First-principles data

We ran GGA-PBEsol on monoclinic BaSrGeSe4 [Pm] (remark: doubtful: the cell and its end members may not have kept one structure) and found that its ΔH_mix relative to Ba2GeSe4 (P21/m) and Sr2GeSe4 (P21/m) is 7.572 meV/atom.
When monoclinic BaSr3Ge2Se8 [Pm] is calculated with HSE (remark: doubtful: it includes the strain energy of another functional's geometry), the ΔH_mix relative to Ba2GeSe4 (P21/m) and Sr2GeSe4 (P21/m) is 10.66 meV/atom.